First-principles data

Nb-N cleavage by F⁻(aq) in NbO(OH)2-NHNbO(OH)2 (oxidized Nb nitride surface, cluster model), 3 additional explicit water molecules, 1 M etchant, pathway in which the metal first binds the incoming group by ωB97M-V/SMD//B3LYP-D4 (remark: this method missed its lab check; the metal has fewer neighbors than in many solids, so may react far more easily than its film; the metal may hold too few waters; ωB97M-V's barriers on metals are below measured ones; forms with a further bridge, which can be much lower, were left out) → continuum solvation correction ΔΔG_solv to the free-energy barrier at 25 °C -31.2 kJ mol⁻¹, ΔZPVE term in ΔG‡ (25 °C) -9.1 kJ mol⁻¹, thermal enthalpy term in the activation free energy at 25 °C 1.9 kJ mol⁻¹, entropic contribution (−TΔS‡) to the Gibbs free energy of activation at 25 °C -3.8 kJ mol⁻¹